{"compound": "Cs2H2F", "space_group": "C2/m", "method": "r²SCAN+rVV10", "hole mass (at 12° from the normal to the ab plane) [m_e]": 1.6, "hole mass (along b) [m_e]": 5.4, "hole mass (at 12° from a) [m_e]": 15}
{"compound": "K2ZnSn", "space_group": "Cmcm", "method": "r2SCAN meta-GGA", "hole mass (along a) [m_e]": 0.69, "hole mass (along c) [m_e]": 0.73, "hole mass (along b) [m_e]": 2.2}